DFT results

According to r2SCAN, Mg2ZnCdSSe3 [Cm] has a hole effective mass (harmonic mean over directions) of 0.482 m_0.
At the r2SCAN+D3(BJ) level, a two-dimensional crystal of BiScSb2Se6 [Cm, monoclinic] (2 layers) shows a hole effective mass (harmonic mean over directions) of 0.940 m_0.
At the MVS level, ZrMgK2SeS3 [Pm, monoclinic] (remark: doubtful) shows a hole effective mass (harmonic mean over directions) of 0.830 m_0.
According to r2SCAN+rVV10+SOC, Mo4S2Te5Se [Pm, monoclinic] has a hole effective mass (harmonic mean over directions) of 1.603 m_0 and a mixing energy relative to Mo2STe3 and Mo2SSe3 in the Pmn21 structure of 0.520 meV/atom.
At the r2SCAN+rVV10 level, PtLi2Br6 [P-31m, trigonal] shows a hole effective mass (harmonic mean over directions) of 1.711 m_0.
At the LDA level, ZnPSeS2 [C2/m, monoclinic] shows a hole effective mass (harmonic mean over directions) of 0.608 m_0.
According to r2SCAN, GaYSe2 [R-3m, rhombohedral] has a hole effective mass (harmonic mean over directions) of 0.213 m_0.
According to r2SCAN-L, Na2ThP2 [P-3m1] (remark: doubtful) has a hole effective mass (harmonic mean over directions) of 1.242 m_0.
According to WC, Ge2SnSiO8 [P-1, triclinic] has a hole effective mass (harmonic mean over directions) of 1.344 m_0.
According to PBEsol, Sn3O4 [Pbam, orthorhombic] has a hole effective mass (harmonic mean over directions) of 0.627 m_0 and a median optical transition energy of 5.023 eV.
According to HSE06+D3(BJ), a two-dimensional crystal of Mn2PbBr6 [C2/m, monoclinic] (2 layers) (remark: doubtful) has a hole effective mass (harmonic mean over directions) of 2.528 m_0.
At the PBEsol level, PbAuNaSe2 [P2/c, monoclinic] shows a hole effective mass (harmonic mean over directions) of 0.461 m_0.